DFT results

Formula	Space group	System	Functional	Remark	Result
amorphous solid Rh20Si80	-	melt-quenched	DFT (PBEsol)	a learned potential made the glass	smallest distance between two rhodium atoms 2.71 angstrom; closest Rh···Si contact 2.26 angstrom; smallest distance between two silicon atoms 2.27 angstrom
rhodium silicide (RhSi)	#62	random substitution of rhodium by silicon, 3.0 per 100 lattice sites, or 6% of the Rh sites	DFT (PBEsol)	a cell changed shape, which a film might not allow	closest Rh···Rh contact 2.76 angstrom; d_min(Rh–Si) 2.30 angstrom; closest Si···Si contact 2.39 angstrom
amorphous solid Rh20Al80	-	melt-quenched	DFT (PBEsol)	a learned potential made the glass	smallest distance between two rhodium atoms 2.81 angstrom; closest Rh···Al contact 2.37 angstrom; smallest distance between two aluminum atoms 2.51 angstrom
amorphous Rh35Al65	-	melt-quenched	DFT (PBEsol)	a learned potential made the glass	smallest distance between two rhodium atoms 2.69 angstrom; closest Rh···Al contact 2.33 angstrom; smallest distance between two aluminum atoms 2.50 angstrom
rhodium aluminide (RhAl)	#221	randomly distributed Rh vacancies, 2.8 per 100 lattice sites, or 6% of the Rh sites	DFT (PBEsol)	-	closest Rh···Rh contact 2.91 angstrom; d_min(Rh–Al) 2.51 angstrom; closest Al···Al contact 2.74 angstrom